Computed values

## NbRu2Mo5 (#139)
DFT (r2SCAN) results
volume: 15.4 Å³ per atom